| formula | space group | system | method | result |
|---|---|---|---|---|
| SnGe (tin germanide) | P63mc | - | DFT-r2SCAN | DOS within ~0.2 eV of E_F 0.017 states/eV per atom |
| HfMnAu4 intermetallic | C2/m | [010], [100] shear strain component = +4.5% | DFT-r2SCAN | DOS within ~0.2 eV of E_F 0.322 states/eV per atom; spin polarisation near the Fermi level 19.14 %; maximum spin magnetic moment on a single atom 4.348 Bohr magnetons; strain energy 7.823 meV/atom; τ_shear 3.121 GPa |
| YPdAg4 intermetallic | F-43m | - | DFT-r2SCAN | DOS within ~0.2 eV of E_F 0.628 states/eV per atom; polarization-averaged intraband plasma energy 4.763 eV; bulk resistivity × MFP, directional mean 12.66 10⁻¹⁶ Ω m² |
| Ca2AgCd | Fm-3m | - | r²SCAN+SOC | DOS within ~0.2 eV of E_F 0.726 states/eV per atom; average v_F 6.135 10⁵ m/s |
| CaLiSb (calcium lithium antimonide) | I4/mmm | - | r²SCAN+SOC | DOS within ~0.2 eV of E_F 0.140 states/eV per atom |
| IrNiCu2 intermetallic | Pmm2 | - | r²SCAN+rVV10 | DOS within ~0.2 eV of E_F 1.129 states/eV per atom; average v_F 2.519 10⁵ m/s |
| vanadium digermanide (VGe2) | I4/mmm | - | DFT-r2SCAN | DOS within ~0.2 eV of E_F 0.408 states/eV per atom; average v_F 5.188 10⁵ m/s; polarization-averaged intraband plasma energy 4.729 eV; intraband plasma frequency ω_p (E ∥ ab) 5.077 eV; intraband plasma energy for polarisation parallel to the c axis 3.942 eV; bulk resistivity × MFP, directional mean 12.79 10⁻¹⁶ Ω m² |
| Nb2MoIr intermetallic | Fm-3m | - | MS2 | DOS within ~0.2 eV of E_F 0.839 states/eV per atom; average v_F 4.025 10⁵ m/s |
| Heusler HfPd2Sn | Fm-3m | - | DFT-PBEsol | DOS within ~0.2 eV of E_F 0.401 states/eV per atom; average v_F 5.445 10⁵ m/s; C11 164.0 GPa; C12 171.0 GPa; C44 71.90 GPa |
| TiMo2Se6 | P3m1 | -1.5% biaxial strain in the (0001) plane | MS-B86bl | DOS within ~0.2 eV of E_F 0.124 states/eV per atom |
| Mg3Y2Lu intermetallic | P4/mmm | - | DFT-r2SCAN | DOS within ~0.2 eV of E_F 1.077 states/eV per atom; Voigt–Reuss–Hill shear modulus 27.39 GPa; isotropic Young's modulus in the Voigt–Reuss–Hill (VRH) scheme 68.30 GPa; C11 60.09 GPa; C12 36.68 GPa; C13 37.46 GPa |
| Sc2Al3 intermetallic | P4/m | - | DFT-PBEsol | DOS within ~0.2 eV of E_F 0.643 states/eV per atom; Voigt–Reuss–Hill shear modulus 55.73 GPa; isotropic Young's modulus in the Voigt–Reuss–Hill (VRH) scheme 136.4 GPa; C11 151.9 GPa; C12 35.27 GPa; C13 64.47 GPa |
| Hf2RuPd intermetallic | P4/mmm | - | MS-PBEl | DOS within ~0.2 eV of E_F 0.698 states/eV per atom; average v_F 4.761 10⁵ m/s |
| Ta2NbHfN4 (tantalum niobium hafnium nitride) | Pmm2 | - | DFT-r2SCAN | DOS within ~0.2 eV of E_F 0.416 states/eV per atom |
| Ba2CaAu | P4/mmm | - | BEEF-vdW | DOS within ~0.2 eV of E_F 1.137 states/eV per atom; average v_F 3.069 10⁵ m/s |
| TaMoCo6 intermetallic | P-6m2 | - | SCAN | DOS within ~0.2 eV of E_F 0.907 states/eV per atom |